First-principles data

## alpha-gallium nitride, tin on the gallium site neighboring iron on the gallium site, charge +1, spin 5/2, about Cs symmetry, nucleus: Ga with 4 N at 1.95 Å, 3.18 Å from the atom with the most spin
PBEsol on HSE06 geometries results
remark: the isotropic part lacks core polarization
Fermi contact term for ⁶⁹Ga: 7.93 MHz
b(⁶⁹Ga) (axial hf term, A∥ = a + 2b): 1.49 MHz